First-principles data

Task: estimate the r²SCAN result for Ga_In in In1 P1 (neutral charge state).
Answer: nearest-neighbor Ga–P distance (4 P atoms) 2.41 angstrom and Ga–P stretching force constant for the 4 nearest P neighbors 4.8 eV/Å²